{"compound": "the gas-phase dissociation TiCl3(OSiMe3) → TiCl3 + OSiMe3", "method": "PBE0-D3(BJ)//ωB97X-D3(BJ)", "remark": "not checked against measurements", "dissociation energy at 0 K [eV]": 4.69}
{"compound": "gas-phase dissociation WO2Me → W(O)Me + O", "method": "B2GP-PLYP-D3(BJ)//ωB97X-D3(BJ)", "remark": "not checked against measurements", "dissociation energy at 0 K [eV]": 7.65}